wurtzite gallium nitride (P6_3mc, hexagonal), Rh interstitial (Rh_i), charge +1, spin 1, about C3v symmetry, nucleus: Ga with 4 N at 1.92 to 1.94 Å, 4.12 Å from the atom with the most spin, mean of 3 alike | DFT-HSE06 (remark: the isotropic part lacks core polarization) | ⁶⁹Ga principal hyperfine coupling constant (smallest in magnitude): 74.9 MHz | gallium-69 hyperfine parameter along the principal axis of second-strongest coupling: 75.0 MHz | ⁶⁹Ga A-tensor eigenvalue of largest magnitude: 90.3 MHz
zinc-blende GaAs (F-43m), B on Ga's site next to a vacancy of As, charge 0, spin 1/2, about Cs symmetry, nucleus: Ga with 4 As at 2.45 to 2.47 Å, 3.63 Å from the atom with the most spin, mean of 3 alike | DFT-HSE06 (remark: this charge is never the stable one; the isotropic part lacks core polarization) | ⁶⁹Ga principal hyperfine coupling constant (smallest in magnitude): 315 MHz | gallium-69 hyperfine parameter along the principal axis of second-strongest coupling: 318 MHz | ⁶⁹Ga A-tensor eigenvalue of largest magnitude: 341 MHz